Calculated properties

PBEsol on HSE06 geometries predicts that Co substituting for Y in cubic O3Y2 (charge -2, spin 1, on the Y site with 6 O at a mean 2.28 Å, about C1 symmetry, nucleus: Y with 6 O at 2.23 to 2.34 Å, 3.28 Å from the atom with the most spin) has a spin density integrated over the atom's Voronoi cell of -0.029 electrons.
HISS gives S on O's site next to a vacancy of Ga in beta-Ga2O3 [C2/m] (on the Ga site with 4 O neighbours at a mean 1.84 Å and the O site with 3 Ga neighbours at a mean 1.87 Å, net spin 0 μB at charge +3 and 1 μB at charge +2) (remark: it has rearranged away from the named sites; the same atoms are lower as another defect; one charge is never the lowest (negative U); the host also self-traps holes; such values missed their lab check) an E_em for hole capture at q = +2 (vertical, if radiative) of 2.38 eV.
HISS gives interstitial Ag in alpha-Al2O3 [R-3c] (net spin 0 μB at charge +1 and 1 μB at charge 0) (remark: the same atoms are lower as another defect; one charge is never the lowest (negative U); such values missed their lab check) a reorganization energy in charge state +1, from the optimized geometry of charge state 0 of 1.71 eV, a Huang–Rhys S of the final charge state +1 after a vertical transition at the geometry of charge state 0 of 52, an effective phonon frequency ħΩ for charge state +1 in the +1/0 configuration coordinate diagram of 27 meV, an effective phonon frequency ħΩ for charge state 0 in the +1/0 configuration coordinate diagram of 34 meV and a spectral width of the emission at T = 0 K (h⁺ capture, initial q = 0) of 0.63 eV.
DFT-r2SCAN predicts that InAlP2 (P-4m2) with Te on 6.25% of the P sites (1.4×10²¹ cm⁻³) (ordered alloy, periodic array of neutral dopants, at the undoped r2SCAN lattice, no spin-orbit coupling) (remark: the same calculation in HSE06 missed its lab check) has a m*_opt ∥ c (undoped host, rigid bands, same n) of 0.370 mₑ and an optical effective mass perpendicular to the c axis (undoped host, rigid bands, same electron concentration) of 0.497 mₑ.
DFT-r2SCAN gives migration of the Cl interstitial in Si2W [I4/mmm] (at the highest saddle for diffusion in three dimensions, Cl next to 4 Si and 1 W, host Si displaced off the lattice sites) a shortest chlorine-silicon distance of 2.08 Å, a shortest chlorine-tungsten distance of 2.22 Å, a Cl–vacancy distance (vacancy on the nearest ideal Si site) of 1.50 Å and a Cl jump distance of 1.75 Å.
HISS gives an O vacancy decorated with 2 H atoms in the interfacial region of Al2O3 on Ge(001) (0.4 Å into the amorphous Al2O3 from interface 1, the upper (001) face of Ge against Al2O3) (remark: one site in one model; includes a wider rearrangement of the stack; its rebonding leaves an atom further out short of a bond; not checked against measurements) a binding energy relative to 2 atomic H (positive if bound), E_F = 0 at the Ge VBM of 6.37 eV.
r2SCAN on r2SCAN+rVV10 geometries predicts that a C atom (bonded to H, O and 2 C) of intact adsorbed iPrOH on hydroxylated h-La2O3(0001) with 10.0 OH nm⁻² (coverage 0.83 per nm²) (remark: one of several forms of this termination; the surface is metastable, as it has a lower form; a little less sure, as it converged slowly) has a final-state Bader charge of C, including the core-hole charge of -0.55 e and an adsorbate Bader electron gain in the core-hole state (overstates charge transfer) of 0.12.
DFT-r2SCAN predicts that an In atom (bonded to 5 O; 3.50 Å from the defect) at interstitial H (charge -1; as H on metal; nearest metals In at 1.8 Å, Zn at 2.4 Å, Zn at 2.5 Å, In at 2.8 Å and Zn at 3.0 Å) in amorphous In-Ga-Zn oxide (In:Ga:Zn = 2:1:3) (remark: not checked against measurements; a learned potential made the glass; usually not the lowest form at this charge; without the cell's charged background, about 0.2 eV higher per unit of positive charge; with the core hole its sign may differ) has an initial-state In 1s core-level binding energy shift relative to the In average in the defect-free film of 0.22 eV and an initial-state ΔBE(In 1s) vs. the same atom without the defect of -0.03 eV.
DFT-HSE06 predicts that Mo substituting for Ti in rutile O2Ti [P42/mnm] (charge 0, spin 1, about C2h symmetry, nucleus: Ti with 6 O at 1.89 to 2.00 Å, 2.97 Å from the atom with the most spin, mean of 2 alike) has a spin density integrated over the atom's Voronoi cell of 0.024 electrons, a PAW-sphere s spin population of the atom of 0.002 electrons and an integrated d spin density inside the atomic PAW sphere of 0.023 electrons.
harmonic transition-state theory on r2SCAN+rVV10//rev-vdW-DF2 gives the reaction Co(acac)2* → Co(CH3C(O)CC(CH3)O)(acac)* + H* on Co/Si-terminated CoSi2(110) (acac: acetylacetonate) (remark: the same calculation in rev-vdW-DF2 missed its lab check on barriers; may be bound too weakly, as this method favours another spin) a log10 of the rate constant of the forward reaction in s⁻¹ at 200 °C of 0.4, a log10 of the rate constant of the forward reaction in s⁻¹ at 300 °C of 2.8, a log10 of the rate constant of the forward reaction in s⁻¹ at 400 °C of 4.5, a log10 of the reverse rate coefficient in s⁻¹ per surface site at 300 °C, for unit coverages of the reacting species of 6.7 and a log10 of the reactive sticking probability at 300 °C of 0.0.
r2SCAN + one-dimensional multiphonon theory with HSE06 coupling gives Re substituting for Ti in tetragonal O3SrTi (net spin 1 μB at charge +2 and 2 μB at charge +1) (remark: the carrier changes its orbital on the way; depends on the cell's size; may include a distortion of the host itself; from an extrapolated curve; such values missed their lab check badly, and real capture can be far faster) a direct nonradiative multiphonon electron capture cross section at room temperature, initial charge state +2 of 8.3e-15 cm² and a direct NMP hole capture cross section, 300 K, charge state +1 of 1.8e-19 cm².
DFT-r2SCAN predicts that C on Si's site next to Ti on Si's site in beta-Si3N4 [P63/m] (net spin 1 μB at charge +1 and 0 μB at charge 0, in a metastable form at charge 0) has a generalized coordinate change ΔQ, charge states +1/0 of 1.29 amu^½ Å and a largest atom displacement on changing charge state, +1/0 of 0.16 Å.